formula; space group; system; theory; remark; result
Mg2Zn3S4Se; Cm; (010) slab, 5.9 Å thick; DFT (r2SCAN); -; electron affinity 3.1 eV
LaNiAl4Ge2; R-3m; -; PET-OMat-S (machine-learned potential); -; "elastic tensor component C44 45.02 GPa; ν_VRH 0.264; longitudinal wave speed cL in a polycrystal 5.373 km s⁻¹; shear sound speed (polycrystalline) 3.044 km s⁻¹; θD from elastic constants 372.4 K"
zirconium orthogermanate; I41/a; cobalt atom occupying a zirconium lattice site, 10% Co-doped; DFT (r2SCAN); -; "M_tot per cell 5 Bohr magnetons; largest on-site spin moment 3.209 Bohr magnetons"
Ca2LaRuO6; Pc; sodium atom occupying a calcium lattice site (6-fold site), sublattice concentration 1/8; DFT (r2SCAN); not the ground state; "calculated largest eigenvalue gap in the neighborhood of the Fermi level 0.948 eV; calculated E_LUMO − E_HOMO 0.000 eV"
HfTa2NbC4; Pmm2; Zr substituting for Ta (site 2 of 2), 1 in 8; MACE-MPA-0 (machine-learned potential); -; substitution energy E_sub -0.6 eV
Sn2S3Te; P1; neutral Te vacancy (site 2 of 2), 24-atom cell; r2SCAN+D3(BJ); -; density of electronic states g(E) within roughly 0.4 eV on either side of the Fermi level 0.140 states/eV per atom
SrYIr4; F-43m; Ba substituting for Sr, 1 in 4; SevenNet-l3i5 (machine-learned potential); -; substitution energy E_sub 1.0 eV
TlMnAlF6; P312; neutral Tl interstitial, 27-atom cell, from the pure elements; r2SCAN+rVV10; -; defect formation enthalpy ΔHf 2.1 eV